First-principles data

rhombohedral CHf2In (R3m) by r2SCAN+rVV10 → density of electronic states g(E) within roughly 0.2 eV on either side of the Fermi level 0.218 states/eV per atom, average electron speed at the Fermi level 6.748 10⁵ m/s